First-principles data

1. ordered Bi2Se0.5S0.5Te2 (space group No. 12), ordered C2/m structure with 100% unlike-atom pairs: DFT (LDA) calculated bandgap 0.46 eV
2. cubic perovskite BaFeO3, +1.2% [111] uniaxial strain: PBEsol+DMFT long-time d-shell moment in the paramagnet (maximum over sites) 3.821 μB, maximum instantaneous local moment of a d shell 3.975 μB
3. Fe (space group No. 225), strained +3.6% in shear between [001] and [110]: PBEsol+DMFT long-time d-shell moment in the paramagnet (maximum over sites) 0.597 μB, maximum instantaneous local moment of a d shell 1.908 μB, mass enhancement factor 1.873
4. U2W (space group No. 139): DFT-HSE06 mean atomic volume 18.6 Å³ per atom
5. Co2Ni3Pt3Al4 (space group No. 6), pressurized to 15 GPa: PBEsol+DMFT long-time d-shell moment in the paramagnet (maximum over sites) 0.488 μB, maximum instantaneous local moment of a d shell 1.492 μB, mass enhancement factor 1.547
6. HfZr5GaSb2 (space group Amm2), -2% biaxial strain in the (001) plane: vdW-DF3-opt1 calculated bandgap 0.00 eV
7. LiEuBi (space group No. 194): DFT-HSE06 N(E) within ~0.2 eV of EF 0.040 states/eV per atom, degree of spin polarisation around EF 85.66 %, largest on-site spin moment 6.729 μB
8. MgTiCuGa (space group Pmmm): DFT-PBEsol K0 102 GPa
9. half-Heusler TbNiBi: DFT-HSE06 magnetic moment per atom 2.00 μ_B/atom
10. TeAsI (space group No. 11): HLE16 reciprocal of the direction-averaged inverse hole effective mass 1.675 m_0
11. K6Na6BiAs3 (space group Cm): PET-MAD-S 1.6 (machine-learned potential) K0 16 GPa
12. Sr2MgPd4Sb3 (space group P-4m2): PET-MAD-S 1.6 (machine-learned potential) formation energy -0.87 eV/atom
13. SrHg2InBi (space group No. 12), ε_biax = +2% in the (010) plane: LAK N(E) within ~0.2 eV of EF 0.234 states/eV per atom
14. AgCo4MnSe8 (space group No. 216): DFT-HSE06 magnetic moment per atom 0.29 μ_B/atom
15. Ca4AgGeN2 (space group No. 38): DFT-PBEsol formation energy -0.72 eV/atom
16. FeCo2NiPd (space group No. 1): PET-OMat-S (machine-learned potential) relative energy vs. the P-1 ordering with 80% heteroatomic pairs 6.738 meV atom⁻¹
17. CeNiAl2 (space group No. 63): DFT (LDA) calculated bandgap 0.00 eV
18. Ti5Al11 (space group No. 99): DFT-r2SCAN N(E) within ~0.4 eV of EF 0.436 states/eV per atom
19. PbTa2O6 (space group No. 162): rMS-RPBEl electron band mass 0.87 m_0
20. PbCd4Se5 (space group No. 44): DFT-r2SCAN reciprocal of the direction-averaged inverse hole effective mass 2.279 m_0
21. Ag8Ge (space group No. 139): DFT-PBEsol N(E) within ~0.2 eV of EF 0.240 states/eV per atom
22. Rh4Pt3 (space group No. 44): PET-OMat-S (machine-learned potential) mean atomic volume 14.7 Å³ per atom
23. 8H-ZnS, relaxed from P63mc: DFT-PBEsol formation energy -0.81 eV/atom [experimental value: ZnS (phase not stated): formation enthalpy = -205.6 kJ/mol, or -1.065 eV/atom (298 K)]
24. C4H16Cl6N2Pt (space group No. 71), uniaxial ε_[100] = -2.4%, ε⊥ = 0: rVV10 (remark: doubtful) electron band mass 1.40 m_0